Computed values

crystal, space group, functional, remark, formation energy [eV per atom], measured
monoclinic SnPtS₄, "P2/m, #10", PBE+D3(BJ), -, -0.52, -
orthorhombic HfWO₅, "Pmma, #51", DFT-PBE, doubtful: it includes the strain energy of another functional's geometry, -2.75, -
CuMnSb, I-4m2, DFT-PBE, doubtful: it includes the strain energy of another functional's geometry, 0.10, -
orthorhombic Sn₃CO₈, "Cmmm, #65", SevenNet-l3i5 (machine-learned potential), -, -0.87, -
orthorhombic ZnSiO₃, "Ibam, #72", DFT-r2SCAN, doubtful: it includes the strain energy of another functional's geometry, -2.47, ZnSiO3 (phase not stated): formation enthalpy -1260 kJ/mol (298 K)
tetragonal Re₄Ag, "I4/mmm, #139", DFT (LDA), doubtful: it includes the strain energy of another functional's geometry, 0.35, -
rhombohedral Li₄Ag₂ZnGe, "R3m, #160", DFT-PBEsol, -, -0.28, -
trigonal ordered In₀.₅Ga₀.₅Sb, "P3m1, #156", DFT-PBE, -, -0.11, -